| Crystal | Symmetry | System | Theory | Theoretical bandgap energy [eV] |
|---|---|---|---|---|
| La2RhSn4 | Amm2 | (110) surface, 4.8 Å film | r²SCAN+rVV10 | 0.00 |
| Ga2Si2O7 | P21/c | - | HSE06 | 5.81 |
| Ti2V2CN3 | R-3m | (11-20) surface, 4.4 Å film | PBEsol+DMFT | 0.00 |
| AuInTe2 | Pccm | freestanding sheet, N = 2 layers | HISS | 2.10 |
| ZrTiPd2 | P4/mmm | - | HSEsol | 0.00 |
| V2WB6 | P6/mmm | (10-10) surface, 18.1 Å film | LDA | 0.00 |
| NbAu4(101) slab | I4/m | 10.5 Å thin film | r2SCAN | 0.00 |
| Ge4S2SeTe(010) slab | P21/m | 3.9 Å thin film | HSE06 | 1.34 |
| AgCuAuI4 | C2 | - | PBEsol | 0.00 |
| NbNi2Si2(100) slab | I4/mmm | 5.4 Å thin film | HISS | 0.00 |
| Li3LaAs2 | - | (10-10) film, about 11 Å thick, with Ag for the outermost Li | HSEsol | 0.58 |
| Cs2PoI6 | Fm-3m | (111) surface, 20.3 Å film | PBEsol | 1.45 |